{"formula": "BiMg2Sb3O12", "sg": "Cmm2", "case": "neutral Mg monovacancy (site 1 of 2), pure-element reservoirs, 36-atom supercell", "xc": "DFT-PBEsol", "remark": "doubtful", "defect formation energy [eV]": 9.93}